DFT results

ordered BaMg2Zn0.5Cd0.5Cu [P4mm] by HSE06 → cell volume per atom 26 Å^3/atom